Simulation summary

DFT-LDA gives the (110) surface of YScN2 (P4/mmm) (9.4 Å film) a work function of 3.53 eV.